Within r2SCAN, C incorporated on the Ge sublattice in thortveitite-type Sc<sub>2</sub>Ge<sub>2</sub>O<sub>7</sub> (C2/m, monoclinic) (1 of 6 replaced) is found to have a substitutional energy of 3.25 eV. Within optB88-vdW, ReOCl4 (I4) (remark: doubtful) is found to have a computed max. energy gap near E<sub>F</sub> of 0.659 eV. Al incorporated on the Si sublattice (site 2 of 4) in tetragonal TaW<sub>4</sub>Ge<sub>2</sub>Si<sub>8</sub> (I4/mmm, tetragonal) (dopant: Al, 12.5%) was studied in SOGGA, where its average DOS within approximately ±0.4 eV of the Fermi level equals 0.239 states/eV per atom. orthorhombic Mn-Pt-Ni compound MnPt<sub>5</sub>Ni<sub>6</sub> (Cmmm, orthorhombic) was studied in PET-OMat-S (machine-learned potential), where its mean atomic volume equals 13.1 Å³/atom. Within BEEF-vdW, Ru incorporated on the Al sublattice in Ti<sub>2</sub>AlC MAX phase (P6<sub>3</sub>/mmc, hexagonal) (1 of 8 replaced) is found to have an average DOS within approximately ±0.4 eV of the Fermi level of 0.558 states/eV per atom. Within WC, rhombohedral SnGeSeTe (11-20) (R3m, rhombohedral) (8.4 Å slab) is found to have a conduction band minimum below the vacuum level of 4.06 eV. hexagonal Ca-Sn compound Ca<sub>3</sub>Sn (P6<sub>3</sub>/mmc, hexagonal) was studied in PET-MAD-S 1.6 (machine-learned potential), where its formation enthalpy equals -0.53 eV/atom. A 2D sheet of tetragonal VSiTe (P4/nmm, tetragonal) (3L) was studied in r2SCAN+D3(BJ) (remark: doubtful), where its cleavage energy E<sub>cl</sub> equals 0.57 J/m2.